DFT results

| Compound | Space group | Method | Permittivity at 633 nm (ε1) | Permittivity at 633 nm (ε2) |
|---|---|---|---|---|
| Ca2LaGa6 | P6/mmm | r2SCAN | -1.0 | 17 |
| LaCuAl11 | C2/m | r2SCAN | -33 | 29 |
| HfZrPd2 | Pmc21 | r2SCAN | -2.2 | 20 |
| BaPdInSn2 | I4mm | r2SCAN | -3.2 | 12 |
| YbCu2Si2 | I4/mmm | r2SCAN | -0.21 | 11 |
| HfTiMoCu | F-43m | r2SCAN | -3.4 | 24 |
| SrPd2In | Pmma | r2SCAN | -8.1 | 15 |
| La2AgC | Cmcm | r2SCAN | 3.0 | 22 |